Formula; Symmetry; Case; Method; Remark; Result
LaClBrI; R3m, rhombohedral; -; HSE06+D3; -; lowest Γ-point phonon frequency excluding acoustic modes (imaginary reported as negative) 63.82 cm-1
Sc2InAlN4; Pm; -2% uniaxial strain along [010]; r²SCAN; -; "lowest Γ-point phonon frequency excluding acoustic modes (imaginary reported as negative) 114.1 cm-1; ⟨ε∞⟩ 5.858; static refractive index n(0) averaged over directions 2.420"
Sr3CaSb8; Cm, monoclinic; -; vdW-DF-cx; -; mean atomic volume 30.6 Å³/atom
Ti4ZnInN2; P-6m2, hexagonal; -; GGA-PBEsol; -; "elastic constant C33 260.8 GPa; elastic constant C44 103.9 GPa; Hill-averaged Poisson ratio 0.225; isotropic aggregate VP 6.764 km/s; transverse elastic wave velocity in the polycrystal 4.031 km/s; Debye characteristic temperature from elastic data 559.5 K"
Y2C3N6; C2/m, monoclinic; +1.2% biaxial strain in the (001) plane; HSE; -; computed band gap 3.65 eV
PbSc2HfO6; R3, rhombohedral; -; GGA-PBEsol; -; mh* (harmonic average over directions) 8.152 m_0
SrSc2HfO6; P-3m1, trigonal; -; GGA-PBEsol; -; compression modulus 153 GPa
ScAg5Si; P4/mmm, tetragonal; -; GGA-PBEsol; without LO-TO splitting; ω_max(Γ) 277 cm-1